With PBEsol ΔSCF on r²SCAN+rVV10 geometries, we obtain for an N atom (in C6H17N3Sn; bonded to 2 C and Sn; accepting an H bond from O; one of 3 alike) of the adsorbed product of the step O-Sn(NMe2)3* + H → O-Sn(NMe2)2(NMeCH2)* + H2 (earlier: Sn(NMe2)4 binds at O-H and loses NMe2 as HNMe2) on α-cristobalite SiO2(101) with 4.9 single silanols per nm² (coverage 0.61 per nm²) (remark: not checked against measurements; the product may have lower forms; less sure, as electrons probably drifted into a level that the hole pulls down) a N 1s core-level shift relative to N bonded to 2 C and Sn in gas-phase Sn(NMe2)4 of 0.92 eV.

With r²SCAN, we obtain for an O atom (bonded to 2 In and 2 Ga; 3.01 Å from the defect) at interstitial H (charge -1; as H on metal; nearest metals In at 1.7 Å, Ga at 2.4 Å, In at 2.6 Å, In at 3.1 Å and In at 3.2 Å) in amorphous InGaZnO4 (remark: such values missed their lab check; a learned potential made the glass; usually not the lowest form at this charge) a ¹⁷O quadrupolar coupling constant C_Q of 2.01 MHz and a η (EFG) of 0.20.

With HSE06-D3//r²SCAN+rVV10, we obtain for a single O atom on hydroxylated monoclinic-phase HfO$_{2}$(001) with a bridging OH density of 7.6 nm⁻² (coverage of 0.95 nm⁻²) (remark: not checked against measurements) an energy of adsorption, negative when adsorption is favorable of -2.15 eV and a ΔE$_{ads}$ relative to ½ O$_{2}$(g) of 0.57 eV.

With r²SCAN+rVV10, we obtain for the reaction [C4H9S]* + HfI4 → I* + [C4H9S]HfI3 at a full inhibitor layer of butanethiol (bound by BuSH → C4H9S* + ½ H2; 5.7 per nm²) on bare Ru(0001) (1.57 nm² cell) (remark: not checked against measurements) a ΔE$_{rxn}$ (separated reactants → adsorbed products) of -0.49 eV.